First-principles data

intermetallic Mn2FeNi6 (C2/m, monoclinic) by SevenNet-0 (machine-learned potential) (remark: without LO-TO splitting) => highest-frequency Γ mode without LO–TO splitting 255 cm-1